Computed values

crystal, symmetry, method, result
tetragonal Hf₅Co₂Pt, No. 140, DFT (r2SCAN), "ħω_p (intraband, unscreened) 2.15 eV; lowest of the three principal unscreened plasma energies 1.90 eV; lowest plasmon frequency 17.22 eV; plasmonic FOM (−Re ε/Im ε) at 633 nm 0.06; solar absorptance of an opaque sample 41 %; visible transmittance T_vis at a film thickness of 10 nm 21 %"
hexagonal LaNi₂, No. 191, DFT (r2SCAN), ρλ product along the least favorable axis 24.4 ×10⁻¹⁶ Ω m²
tetragonal NiRh₅Pt₄, No. 123, DFT (r2SCAN), shortest Ni–Rh bond length 2.56 Å; Pt–Pt nearest-neighbor distance 2.73 Å; Rh–Rh nearest-neighbor distance 2.73 Å
hexagonal Zr₃NiIr₂Ga₃, No. 189, DFT (r2SCAN), number of electrons in occupied 4d states per Zr atom 3.0; occupied Zr 4d band center relative to the Fermi level -2.72 eV; number of electrons in occupied 3d states per Ni atom 8.8; occupied Ni 3d band center relative to the Fermi level -2.05 eV; number of electrons in occupied 5d states per Ir atom 7.9; occupied Ir 5d band center relative to the Fermi level -3.21 eV
tetragonal Rb₂HfBrCl₅, No. 107, r²SCAN + spin-orbit coupling, energy separation of the spin-split valence bands 0.00 meV; conduction-band spin-orbit splitting ΔSO 0.28 eV; conduction-electron spin splitting 0.00 meV
orthorhombic Sr₃Ir₄Si₄, No. 71, DFT (r2SCAN), width of the hyperbolic region 0.00 eV; average interband ε₂ between 800 and 2500 nm 33
Rb2MnBr6, Fm-3m, hybrid DFT (HSE06), highest Mn on-site moment magnitude within atom-centered spheres 3.56 Bohr magnetons
orthorhombic Y₃Pt₄Si₄, No. 71, DFT (r2SCAN), average interband ε₂ between 800 and 2500 nm 13
SrAgSb2, P4/nmm, r²SCAN+rVV10, real part of the dielectric constant at a wavelength of 633 nm -3.5; absorptive part ε2 of the complex permittivity for 633 nm light 2.6
triclinic KNa₂TiCl₆, No. 1, hybrid DFT (HSE06), calculated minimum direct band gap 2.74 eV
monoclinic ScBr₂Cl, No. 12, r²SCAN+rVV10, density-of-states mass md* for holes 1.4 m0; valence band effective density of states Nv at 300 K 4.2e+19 cm⁻³; energy spacing of the two uppermost valence bands 0.28 eV
monoclinic CoV(PO₄)₂, No. 11, hybrid DFT (HSE06), highest Co on-site moment magnitude within atom-centered spheres 2.60 Bohr magnetons; highest V on-site moment magnitude within atom-centered spheres 0.78 Bohr magnetons
tetragonal rutile VO₂, -, r²SCAN+U shifted to the HSE06 gap, "calculated absorption onset energy minus bandgap 0.23 eV; photon energy at which the direct absorption coefficient reaches 10 μm⁻¹ 2.25 eV; direct-transition absorption coefficient α(589 nm) 1.2 per μm; ideal solar cell efficiency η (thickness L = 0.5 μm, direct absorption) 17.8 %"
monoclinic RbBaTaO₄, No. 11, hybrid DFT (HSE06), calculated electronic band gap 5.18 eV
orthorhombic CrRu₅Ir₆, No. 65, DFT (r2SCAN), Ru–Ru nearest-neighbor distance 2.65 Å; shortest Ru–Ir bond length 2.67 Å; shortest Cr–Ir bond length 2.68 Å
hexagonal Zr₅InPb₃, No. 193, DFT (r2SCAN), formation energy per atom -0.41 eV per atom